* ZrClI3 + HI → ZrI4 + HCl (gas-phase protonolysis): ωB97X-D3(BJ) reacting Zr-Cl bond length in reactant 1 2.31 Å, first-reactant Mayer bond order for the Zr–Cl bond that undergoes reaction 1.15, Hirshfeld charge q_Zr in reactant 1 0.41 e, d(H–I) of the reacting bond in the second reactant 1.61 Å, Mayer bond order of the second reactant's reacting hydrogen–iodine bond 0.99
* pre-reactive complex for the protonolysis reaction Zr(OH)2Cl2 + H2O → Zr(OH)3Cl + HCl in the gas phase, singlet: ωB97X-D3(BJ) Zr-Cl bond length (bond that breaks during the reaction) 2.41 Å, Mayer bond order for the zirconium–chlorine bond that undergoes cleavage in the reaction 0.88, H-O bond length (bond that breaks during the reaction) 0.97 Å, Mayer bond order for the hydrogen–oxygen bond that undergoes cleavage in the reaction 0.95, Zr-O internuclear distance for the bond formed in going from reactants to products 2.38 Å, Zr-O Mayer bond order (bond formed by the reaction) 0.30
* intermediate complex in the ligand exchange Zr(CH3)2Cl2 + Al(CH3)3 → Zr(CH3)3Cl + Al(CH3)2Cl in the gas phase, singlet, with both the old and the new bonds: ωB97X-D3(BJ) Zr-Cl bond length (bond that breaks during the reaction) 2.61 Å, Mayer bond order for the zirconium–chlorine bond that undergoes cleavage in the reaction 0.52, Al-C bond length (bond that breaks during the reaction) 2.01 Å, Mayer bond order for the aluminum–carbon bond that undergoes cleavage in the reaction 0.81, Zr-C internuclear distance for the bond formed in going from reactants to products 2.66 Å, Zr-C Mayer bond order (bond formed by the reaction) 0.33
* the transition state of the gas-phase silylation ZrCl4 + Si2Cl6 → Zr(SiCl3)Cl3 + SiCl4, singlet path: ωB97X-D3(BJ) breaking zirconium–chlorine bond distance 2.74 Å, MBO of the breaking Zr–Cl bond 0.36, length of the breaking Si–Si bond 2.72 Å, Si-Si Mayer bond order (breaking bond) 0.49, r(Zr–Si) for the bond being formed 2.95 Å, forming-bond Zr-Si Mayer BO 0.34
* transition state for conversion of ZrCl4 and CH3SH into Zr(CH3S)Cl3 and HCl by homogeneous vapor-phase protonolysis, singlet path: ωB97X-D3(BJ) breaking zirconium–chlorine bond distance 2.79 Å, MBO of the breaking Zr–Cl bond 0.42, breaking hydrogen–sulfur bond distance 1.89 Å, MBO of the breaking H–S bond 0.24, r(Zr–S) for the bond being formed 2.49 Å, forming-bond Zr-S Mayer BO 0.89